Simulation summary

Ti2TaAl5 [Pmmm] by PBEsol → ΔEf -0.38 eV per atom
Mg3Ir2RhGa3 [P-62m] by HSE06 → ΔEf -0.58 eV per atom
In5AlGa2N8 [Cm, no. 8] by r2SCAN → ΔEf -0.36 eV per atom
δ′-niobium nitride [P6_3/mmc, no. 194] by PBEsol → ΔEf -1.37 eV per atom; vs experiment: NbN (phase not stated): formation enthalpy -237.7 kJ/mol (298 K)
In2AlP2As [P-3m1, no. 164] by PET-OMat-S (machine-learned potential) → ΔEf -0.10 eV per atom
Cu2SnTe3 [Imm2, no. 44] by rev-vdW-DF2 → ΔEf -0.06 eV per atom; vs experiment: Cu2SnTe3 (phase not stated): formation enthalpy -118.7 kJ/mol (298 K, EMF)
ZrTa2Ga4 [I4/mmm, no. 139] by PBEsol → ΔEf -0.41 eV per atom
Ti4C2SbTe [P-6m2, no. 187] by PBEsol → ΔEf -0.81 eV per atom
Sn2Se3S [Fmm2, no. 42] by PBEsol → ΔEf -0.24 eV per atom
CdMgS2 [P4/mmm, no. 123] by PET-OMAD-S (machine-learned potential) → ΔEf -1.00 eV per atom
Nb4CuGaC2 [P-6m2, no. 187] by PBEsol → ΔEf -0.44 eV per atom
B5P3AsSb [R3m, no. 160] by r2SCAN+D4+SOC (remark: doubtful: it includes the strain energy of another functional's geometry) → ΔEf -0.16 eV per atom